First-principles data

| Formula | Space group | System | Method | Remark | Result |
|---|---|---|---|---|---|
| MgZrO<sub>3</sub> | R3c, rhombohedral | temperature: 300 | HSE06 | - | lattice contribution to the thermal conductivity at 300 K, maximum over all directions (Boltzmann transport, HSE06) 11.12 W/m·K; Tr(κ<sub>L</sub>)/3 of the isotope-pure crystal at 300 K from the phonon Boltzmann equation with HSE06 10.44 W/m·K; 4-phonon scattering normalised by total scattering for heat-transporting modes at 300 K (phonon Boltzmann equation, HSE06 hybrid DFT) 3.7 %; phonon mean free path at 50% cumulative lattice thermal conductivity at 300 K (BTE, HSE06) 47.2 nm; BTE-calculated a-axis lattice thermal conductivity κ<sub>L</sub> at T = 300 K at the HSE06 level 9.89 W/m·K; κ<sub>lat</sub> along the b axis at 300 K from the phonon Boltzmann equation in HSE06 9.89 W/m·K |
| AgCo<sub>4</sub>GaSe<sub>8</sub> | F-43m, cubic | - | HSE06 | - | lattice contribution to the thermal conductivity at 300 K, maximum over all directions (Boltzmann transport, HSE06) 8.71 W/m·K |
| Bi<sub>2</sub>NiMnO<sub>6</sub> | C2/c, monoclinic | temperature: 300 | HSE06 | without scattering by spins | lattice contribution to the thermal conductivity at 300 K, maximum over all directions (Boltzmann transport, HSE06) 2.38 W/m·K; Tr(κ<sub>L</sub>)/3 of the isotope-pure crystal at 300 K from the phonon Boltzmann equation with HSE06 2.35 W/m·K; BTE-calculated a-axis lattice thermal conductivity κ<sub>L</sub> at T = 300 K at the HSE06 level 2.36 W/m·K; κ<sub>lat</sub> along the b axis at 300 K from the phonon Boltzmann equation in HSE06 2.38 W/m·K; lattice thermal cond. κ<sub>latt</sub> ∥ c (T = 300 K, HSE06, Boltzmann eq.) 2.31 W/m·K |
| inverse spinel MgGa<sub>2</sub>O<sub>4</sub> | Imma, orthorhombic | - | HSE06 | - | lattice contribution to the thermal conductivity at 300 K, maximum over all directions (Boltzmann transport, HSE06) 31.03 W/m·K |